First-principles data

RPBE//rev-vdW-DF2 predicts that the elementary step CH$_{3}$C(CH)CHC(CH$_{3}$)CH$_{2}$O* + O* → CH$_{3}$C(C)CHC(CH$_{3}$)CH$_{2}$O* + OH* on Ru(0001) has an activation barrier from the separately adsorbed reactants of 1.42 eV.